Simulation summary

## Fe2CoNb3 [P4/mmm]
PBEsol+DMFT results
largest paramagnetic-state d-shell local moment at long times: 1.076 μB
largest unscreened (instantaneous) d-shell local moment: 1.977 μB
ratio of the quasiparticle effective mass to the band mass: 2.568

## AgZnBi [C2/m]
GGA-PBEsol results
bulk elastic modulus: 63 GPa

## Ru4PtGa5 [P4/mmm]
r²SCAN results
atomic volume: 13.7 Å3/atom

## YPt2Zn3 [P6/mmm]
GGA-PBEsol results
atomic volume: 16.7 Å3/atom

## AuPt3 [Pm-3m]
GGA-PBEsol results
lowest zone-centre optic mode frequency (negative when imaginary): 116.1 cm^-1

## C21H12OTe2 [P2/c]
HSE06+D3(BJ) results
remark: doubtful: the cells may differ in a second way, such as a distortion that only some of them made, so their differences needn't come from the stated change
calculated min. direct gap: 1.509 eV

## 4H-Ag [P6_3/mmc], -1% [0001] uniaxial strain
mBEEF results
remark: doubtful: the k-mesh, or the interpolation on it, may be too coarse
strain energy E_s: 0.459 meV atom⁻¹
uniaxial tensile stress (negative in compression): -0.960 GPa

## InFe3Mg2 [R-3m]
DFT-LDA results
C13: 66.55 GPa
C33: 174.8 GPa
C44: 59.15 GPa
largest local spin magnetic moment μ_spin: 2.040 μB
spin-orbit-induced magnetic anisotropy energy (positive for an easy axis): -0.201 meV atom⁻¹
uniaxial magnetocrystalline anisotropy constant K_u (positive for easy axis): -2.178 MJ/m³

## C4H12Cl2CoN20 [P4nc], under an applied pressure of 16 GPa
GGA-PBEsol results
remark: without LO-TO splitting
ω_max(Γ): 3455 cm^-1

## Mg2HgSe2Te [Cmc21]
r²SCAN results
atomic volume: 29.3 Å3/atom

## CoPSe [P2_1/c]
r²SCAN results
calculated min. direct gap: 0.798 eV

## Ga2Mg2S5 [P-3m1]
sX-LDA results
calculated band gap: 2.06 eV

## Be2SnPbBi4 [I-4], on the lattice of Be2SnPbSb4
GGA-PBEsol results
density of electronic states g(E) within roughly 0.2 eV on either side of the Fermi level: 0.138 states/eV per atom

## Ga4CdAs4Se [R3m]
AK13 results
CBM effective mass: 0.09 mₑ

## Ga2Ag2STe3 [Pm], P1 configuration, 50% heteroatomic pairs
PET-OMAD-S (machine-learned potential) results
heat of formation: -0.18 eV/atom

## Cu3CoTi4 [I4mm], (001) plane strained biaxially by +1.6%
EAM (force field) results
strain energy E_s: 1.559 meV atom⁻¹
mean in-plane stress (negative in compression): 1.045 GPa